Computed values

Formula; System; Method; Remark; Most negative segregation energy from an interstitial site in bulk RuAl (negative if segregation is favoured) [eV]
interstitial C segregated to the RuAl(110)/TiN(111) interface with Ti termination of the TiN; area per solute 1.64 nm², supercell with 13:21 surface cells, rotation angle 11.3°, in-plane strains in TiN of 1.7% and -1.2%; RPBE; "not checked against measurements; an idealized interface, with no sites tried inside the TiN"; -1.63
fluorine interstitial at the Σ5 (210)[001] symmetric tilt GB in RuAl (CsCl structure type); areal solute density 1/1.19 nm⁻²; DFT-PBEsol; not checked against measurements; -2.01